First-principles data

DFT (PBEsol) gives Li2Cd2PAs (R3m) an elastic constant C33 of 109.6 GPa, an elastic constant C44 of 33.78 GPa, a Poisson's ratio (Hill average) of 0.238, a longitudinal speed of sound in a polycrystal of 4.591 km/s, a transverse speed of sound in a polycrystal of 2.691 km/s and an elastic Debye temperature of 331.1 K. DFT (PBEsol) predicts that Ge3SeTe2 (P3m1) has an elastic constant C33 of 57.03 GPa, an elastic constant C44 of 39.36 GPa, a Poisson's ratio (Hill average) of 0.216, a longitudinal speed of sound in a polycrystal of 3.800 km/s, a transverse speed of sound in a polycrystal of 2.287 km/s and an elastic Debye temperature of 258.6 K. DFT (PBEsol) gives the barium lanthanum tin oxide BaLa$_{2}$SnO$_{6}$ (R3) an elastic constant C33 of 98.63 GPa, an elastic constant C44 of 34.01 GPa, a Poisson's ratio (Hill average) of 0.347, a longitudinal speed of sound in a polycrystal of 4.825 km/s, a transverse speed of sound in a polycrystal of 2.336 km/s and an elastic Debye temperature of 306.2 K. DFT (PBEsol) gives Pb3Sn2SeTe4 (R3m) an elastic constant C33 of 68.68 GPa, an elastic constant C44 of 47.88 GPa, a Poisson's ratio (Hill average) of 0.244, a longitudinal speed of sound in a polycrystal of 3.357 km/s, a transverse speed of sound in a polycrystal of 1.954 km/s and an elastic Debye temperature of 204.5 K. hybrid DFT (HSE06) predicts that the barium magnesium copper arsenide BaMgCuAs$_{2}$ (I$\bar{4}$m2) (remark: doubtful: it relaxed to a cell whose proportions differ from the given one's by over 8%) has an elastic constant C33 of 63.80 GPa, an elastic constant C44 of 28.49 GPa, a Poisson's ratio (Hill average) of 0.270, a longitudinal speed of sound in a polycrystal of 4.057 km/s, a transverse speed of sound in a polycrystal of 2.276 km/s and an elastic Debye temperature of 265.9 K. DFT (PBEsol) predicts that the barium arsenide BaAs (P$\bar{6}$m2) has an elastic constant C33 of 52.30 GPa, an elastic constant C44 of 17.26 GPa, a Poisson's ratio (Hill average) of 0.295, a longitudinal speed of sound in a polycrystal of 3.381 km/s, a transverse speed of sound in a polycrystal of 1.824 km/s and an elastic Debye temperature of 185.2 K. DFT (r2SCAN) gives intermetallic Ti$_{2}$MoNi (P4/mmm) an elastic constant C33 of 285.6 GPa, an elastic constant C44 of 34.58 GPa, a Poisson's ratio (Hill average) of 0.377, a longitudinal speed of sound in a polycrystal of 5.708 km/s, a transverse speed of sound in a polycrystal of 2.537 km/s and an elastic Debye temperature of 348.7 K. hybrid DFT (HSE06) gives C$_{3}$NbSiW (P3m1) an elastic constant C33 of 448.9 GPa, an elastic constant C44 of 54.81 GPa, a Poisson's ratio (Hill average) of 0.323, a longitudinal speed of sound in a polycrystal of 6.853 km/s, a transverse speed of sound in a polycrystal of 3.505 km/s and an elastic Debye temperature of 507.0 K. hybrid DFT (HSE06) predicts that NbPd4 (I4/m) has an elastic constant C33 of 263.7 GPa, an elastic constant C44 of 104.4 GPa, a Poisson's ratio (Hill average) of 0.346, a longitudinal speed of sound in a polycrystal of 5.092 km/s, a transverse speed of sound in a polycrystal of 2.470 km/s and an elastic Debye temperature of 334.0 K. DFT (PBEsol) gives SbGeSi6 (R3) an elastic constant C33 of 135.1 GPa, an elastic constant C44 of 43.90 GPa, a Poisson's ratio (Hill average) of 0.298, a longitudinal speed of sound in a polycrystal of 5.513 km/s, a transverse speed of sound in a polycrystal of 2.955 km/s and an elastic Debye temperature of 363.7 K. DFT (PBEsol) gives the calcium gold magnesium silicide CaAuMgSi$_{2}$ (I$\bar{4}$m2) an elastic constant C33 of 170.7 GPa, an elastic constant C44 of 55.78 GPa, a Poisson's ratio (Hill average) of 0.246, a longitudinal speed of sound in a polycrystal of 5.111 km/s, a transverse speed of sound in a polycrystal of 2.967 km/s and an elastic Debye temperature of 367.8 K. SG4 predicts that the sodium lithium strontium phosphide Na$_{2}$Li$_{2}$SrP$_{2}$ (R$\bar{3}$m) has an elastic constant C33 of 57.44 GPa, an elastic constant C44 of 27.58 GPa, a Poisson's ratio (Hill average) of 0.184, a longitudinal speed of sound in a polycrystal of 5.604 km/s, a transverse speed of sound in a polycrystal of 3.486 km/s and an elastic Debye temperature of 418.1 K.